crystal & symmetry & case & functional & remark & result & measured \\
\hline
YbSi & - & (001) film, about 8 Å thick, with Sb for the outermost Si & GGA-PBEsol & doubtful & work function 3.05 eV & - \\
TlPbI3 & Cmcm & Se substituting for I (site 1 of 2), 16.7% Se & rSCAN & - & calculated widest DOS gap near the Fermi level E$_{F}$ 2.314 eV; calculated HOMO-LUMO energy gap ΔE$_{HL}$ 0.000 eV & undoped TlPbI3 (Cmcm): band gap 2.3 eV \\